We ran HSE06 (relaxed in HSE06) on F at an interstitial site in amorphous In-Ga-Zn oxide (In:Ga:Zn = 1:3:2 at. ratio) (fluoride site at q = -1, bond lengths F–In 2.12 and 2.39 Å, F–Zn 2.35 Å, E_F at the CBM, referenced to ½F₂) (remark: a learned potential made the glass; not checked against measurements; one site in one model) and found that its E_f (q = -1) is -3.45 eV. We ran HSE06 on P_N in Si₂ON₂ (Cmc2₁, No. 36) (remark: a further charge may be stable) and found that its most positive stable charge is 1 e. When Cl on O's site in amorphous In-Ga-Zn oxide (In:Ga:Zn = 2:1:1) (charge -1, as a chloride ion, with two electrons trapped near it, with Cl bonded to Ga at 2.27 Å, Zn at 2.51 Å, In at 2.57 Å) is calculated with r²SCAN (remark: a learned potential made the glass; in a larger cell the conduction band may take its electrons), the highest local vibrational mode frequency of the defect (harmonic, frozen host) is 313 cm^-1 and the net charge on that Cl (Bader partitioning) is -0.64 e. We ran r²SCAN on a N_O-V_O pair in c-In₂O₃ (defect charge of +1) (remark: such values missed their lab check) and found that its initial-state O 1s core-level binding-energy shift relative to the perfect crystal (single atom 2.8 Å from the defect center, lower value of the 2 inequivalent sites at that distance) is 0.13 eV, its O 1s BE(defective) − BE(pristine), initial state only, single atom, higher-valued of 2 kinds of site at 2.8 Å from the defect centre is 0.71 eV, its initial-state ΔBE(O 1s) vs. defect-free crystal (single atom at r = 3.0 Å from defect center) is 0.03 eV, its initial-state O 1s core-level binding-energy shift relative to the perfect crystal (single atom 3.1 Å from the defect center, lower value of the 2 inequivalent sites at that distance) is 0.15 eV, its O 1s BE(defective) − BE(pristine), initial state only, single atom, higher-valued of 2 kinds of site at 3.1 Å from the defect centre is 0.74 eV and its initial-state ΔBE(O 1s) vs. defect-free crystal (single atom at r = 3.2 Å from defect center) is 0.64 eV. We ran RPBE//r²SCAN+rVV10 on the ligand transfer O* + SOCl2 → O-SOCl* + Cl*, which hands Cl to a top Ni atom (originally bonded to 5 O) on bare NiO(100) (1.38 nm² cell) (remark: not checked against measurements; a surface atom is also pulled from its site) and found that its pre-reaction adsorption energy, negative for a bound state is -0.69 eV. When Mg_Hf in monoclinic HfO₂ (P2₁/c, No. 14) (charge state -2, free-carrier scattering neglected, defect concentration 1 × 10²⁰ cm⁻³) is calculated with PBEsol (partly with r²SCAN force constants) + T-matrix and Boltzmann transport (remark: the same calculation in r2SCAN missed its lab check on dopants that give free carriers; the defect's scattering is probably a little low; the host's anharmonic force constants fit less well than usual), the ⟨τ_ph-def⁻¹⟩ at 1.5 THz (IFC perturbation only) is 8.0 ns⁻¹, the ⟨τ_ph-def⁻¹⟩ at 2 THz (IFC perturbation only) is 69 ns⁻¹, the ⟨τ_ph-def⁻¹⟩ at 3 THz (IFC perturbation only) is 82 ns⁻¹, the ⟨τ_ph-def⁻¹⟩ at 4 THz (IFC perturbation only) is 61 ns⁻¹, the ⟨τ_ph-def⁻¹⟩ at 6 THz (IFC perturbation only) is 78 ns⁻¹ and the ⟨τ_ph-def⁻¹⟩ at 8 THz (IFC perturbation only) is 73 ns⁻¹. We ran r²SCAN+rVV10 on an isolated Cd atom on unsupported graphene with a divacancy whose rim has 4 C sites occupied by O (transition-state structure for through-plane migration across the sheet) (remark: the spin state depends on the k-mesh) and found that its μ_Cd (Hirshfeld) is 0.20 Bohr magnetons and its net magnetic moment (spin) is 1.01 Bohr magnetons. When the reaction OH* + MeSO3H → O3SMe* + H2O (MeSO3H = methanesulfonic acid) on OH-terminated amorphous SiO₂ (4.1 OH nm⁻²) (simulation cell cross-section 1.45 nm²) is calculated with HSE06-D3(BJ)//r²SCAN+rVV10 (remark: r2SCAN+rVV10 missed its lab check on barriers; one patch of a glass that a learned potential made; the slab has a lower form), the activation barrier relative to the adsorbed state is 0.75 eV and the transition-state level, with the zero of energy at the separated reactants is -0.57 eV.